First-principles data

formula	symmetry	method	density [g/cm³]	energy above competing phases [meV/atom]	cohesive energy [eV/atom]	states at Fermi level [per eV per atom]
monoclinic MoTaC	C2/m, #12	DFT (r2SCAN)	12.17	50	7.45	0.37